| Crystal | Space group | Functional | Near-Fermi-level density of states (DOS, window half-width ≈ 0.4 eV) [states/eV per atom] |
|---|---|---|---|
| Ti₃WZn₂ | No. 123 | vdW-DF2 | 0.908 |